Simulation summary

At the r²SCAN level, Pb2Ge8SeS3Te6 [Cm] shows a density of 5.986 g/cc, an average distance from each atom to its closest neighbor of 2.698 angstrom, a lattice parameter a of 33.81 angstrom, a unit-cell edge length b of 4.114 angstrom, a unit-cell parameter c of 7.783 angstrom and a lattice parameter β (conventional cell) of 97.11 deg.